Calculated properties

According to PET-OMat-S (machine-learned potential), tetragonal Ti₂NbCN₂ in I4mm has a Hill shear modulus of 160.8 GPa, an aggregate Young's modulus Y (VRH) of 400.0 GPa, a stiffness matrix element C11 of 498.1 GPa, a stiffness matrix element C12 of 191.9 GPa, a stiffness matrix element C13 of 133.5 GPa and a stiffness matrix element C33 of 442.2 GPa.
According to MACE-MPA-0 (machine-learned potential), monoclinic Zn₂Sn₂GeO₈ in C2/m has a Hill shear modulus of 29.88 GPa, an aggregate Young's modulus Y (VRH) of 76.00 GPa, an isotropic Poisson ratio (VRH) of 0.272, a longitudinal wave velocity of the polycrystalline aggregate of 4.226 km/s, a transverse sound velocity vt of the polycrystalline aggregate of 2.366 km/s and a θD from the mean sound velocity of 328.4 K.
According to EAM (force field), triclinic PtCu₄Ni₂ in P1̄ has a Hill shear modulus of 67.75 GPa, an aggregate Young's modulus Y (VRH) of 179.0 GPa, a highest zone-center phonon frequency of the computed cell of 277.7 cm⁻¹, an excess enthalpy over a mechanical mixture of R3̄ PtNi₆ and R3̄ PtCu₆ of 8.886 meV/atom, an isotropic Poisson ratio (VRH) of 0.321 and a longitudinal wave velocity of the polycrystalline aggregate of 4.690 km/s.
At the HSE06 level, trigonal LiRhS₂ in P3̄m1 shows a Hill shear modulus of 42.37 GPa, an aggregate Young's modulus Y (VRH) of 107.6 GPa, a stiffness matrix element C11 of 186.8 GPa, a stiffness matrix element C12 of 60.23 GPa, a stiffness matrix element C13 of 40.28 GPa and a stiffness matrix element C33 of 92.54 GPa.
At the PET-OMAD-S (machine-learned potential) level, cubic CsRbV₂N₄ in F4̄3m shows a Hill shear modulus of 38.26 GPa, an aggregate Young's modulus Y (VRH) of 102.9 GPa, a stiffness matrix element C11 of 142.6 GPa, a stiffness matrix element C12 of 95.11 GPa, a stiffness matrix element C44 of 52.70 GPa and an isotropic Poisson ratio (VRH) of 0.345.
According to PBEsol, trigonal Rb₃HCl₂ in P3̄m1 has a Hill shear modulus of 7.89 GPa, an aggregate Young's modulus Y (VRH) of 19.99 GPa, a stiffness matrix element C11 of 23.15 GPa, a stiffness matrix element C12 of 8.65 GPa and a stiffness matrix element C13 of 10.60 GPa.
According to PET-OMat-S (machine-learned potential), trigonal Ni₃Cu₃Al₂ in P3m1 has a Hill shear modulus of 57.36 GPa, an aggregate Young's modulus Y (VRH) of 151.8 GPa, a stiffness matrix element C11 of 209.5 GPa, a stiffness matrix element C12 of 114.8 GPa, a stiffness matrix element C13 of 92.10 GPa and a stiffness matrix element C33 of 272.5 GPa.
At the SevenNet-l3i5+D3(BJ) (machine-learned potential) level, tetragonal BaCdBiF in P4/nmm (remark: doubtful: the cell is unstable against strain in DFT) shows a Hill shear modulus of 11.87 GPa, an aggregate Young's modulus Y (VRH) of 33.08 GPa, a stiffness matrix element C11 of 87.08 GPa, a stiffness matrix element C12 of 42.27 GPa, a stiffness matrix element C13 of 41.06 GPa and a stiffness matrix element C33 of 56.83 GPa.
At the PET-MAD-S 1.6 (machine-learned potential) level, tetragonal NaLiRaSnSe₄ in I4̄ shows a Hill shear modulus of 13.84 GPa, an aggregate Young's modulus Y (VRH) of 35.90 GPa, a highest zone-center phonon frequency of the computed cell of 305.6 cm⁻¹, an excess enthalpy over a mechanical mixture of I4̄2m Li₂RaSnSe₄ and I4̄2m Na₂RaSnSe₄ of -8.523 meV/atom, an isotropic Poisson ratio (VRH) of 0.297 and a longitudinal wave velocity of the polycrystalline aggregate of 3.162 km/s.
At the EAM (force field) level, orthorhombic FeCu₃PtPd₄ in Fmm2 shows a Hill shear modulus of 49.64 GPa, an aggregate Young's modulus Y (VRH) of 134.1 GPa, a highest zone-center phonon frequency of the computed cell of 224.5 cm⁻¹, an excess enthalpy over a mechanical mixture of I4/mmm FePt₄Pd₄ and I4/mmm FeCu₄Pd₄ of -10.33 meV/atom, an isotropic Poisson ratio (VRH) of 0.351 and a longitudinal wave velocity of the polycrystalline aggregate of 4.253 km/s.
At the SevenNet-0 (machine-learned potential) level, orthorhombic Cd₈SeTe₇ in Pmm2 shows a Hill shear modulus of 10.12 GPa, an aggregate Young's modulus Y (VRH) of 27.71 GPa, a highest zone-center phonon frequency of the computed cell of 155.5 cm⁻¹, an isotropic Poisson ratio (VRH) of 0.369, a longitudinal wave velocity of the polycrystalline aggregate of 2.990 km/s and a transverse sound velocity vt of the polycrystalline aggregate of 1.362 km/s.
According to PET-MAD-S 1.6+D3(BJ) (machine-learned potential), monoclinic Bi₄SSe₅ in Cm has a Hill shear modulus of 18.99 GPa, an aggregate Young's modulus Y (VRH) of 48.12 GPa, a highest zone-center phonon frequency of the computed cell of 232.6 cm⁻¹ and an isotropic Poisson ratio (VRH) of 0.267.
According to PET-MAD-S 1.6 (machine-learned potential), tetragonal Ba₅Sr₄ in I4/mmm has a Hill shear modulus of 5.13 GPa, an aggregate Young's modulus Y (VRH) of 12.96 GPa, a stiffness matrix element C11 of 10.34 GPa, a stiffness matrix element C12 of 7.68 GPa, a stiffness matrix element C13 of 8.39 GPa and a stiffness matrix element C33 of 14.30 GPa.
At the MACE-MPA-0 (machine-learned potential) level, Nb5Fe in Cmmm shows a Hill shear modulus of 41.61 GPa, an aggregate Young's modulus Y (VRH) of 116.5 GPa, an isotropic Poisson ratio (VRH) of 0.399, a longitudinal wave velocity of the polycrystalline aggregate of 5.420 km/s, a transverse sound velocity vt of the polycrystalline aggregate of 2.220 km/s and a θD from the mean sound velocity of 290.6 K.
According to MACE-MPA-0 (machine-learned potential), BaIrRhGa5 in C2/m has a Hill shear modulus of 27.01 GPa, an aggregate Young's modulus Y (VRH) of 68.40 GPa, a highest zone-center phonon frequency of the computed cell of 302.7 cm⁻¹, an excess enthalpy over a mechanical mixture of Immm BaIr₂Ga₅ and Immm BaRh₂Ga₅ of 1.266 meV/atom, an isotropic Poisson ratio (VRH) of 0.266 and a longitudinal wave velocity of the polycrystalline aggregate of 3.278 km/s.
At the MACE-MPA-0 (machine-learned potential) level, rhombohedral Cd₆S₅O in R3 shows a Hill shear modulus of 15.32 GPa, an aggregate Young's modulus Y (VRH) of 42.24 GPa, a highest zone-center phonon frequency of the computed cell of 353.4 cm⁻¹, an excess enthalpy over a mechanical mixture of P63mc CdO and P63mc CdS of 25.40 meV/atom, an isotropic Poisson ratio (VRH) of 0.378 and a longitudinal wave velocity of the polycrystalline aggregate of 4.029 km/s.